Q: What does HSE06 give for molybdenum incorporated on the germanium sublattice in ordered GeSe0.25S0.75 in P-1, no. 2 (ordered compound, not a random alloy, Wyckoff site 2i, 3 × S at d_avg = 2.44 Å)?
A: The emission FWHM at room temperature for electron capture in charge state +1 is 0.27 eV.

Task: estimate the HSE06 result for Sb on Zn's site in zinc-blende ZnS in F-43m.
Answer: FWHM at room temperature of the luminescence from hole capture by a centre of charge 0 0.45 eV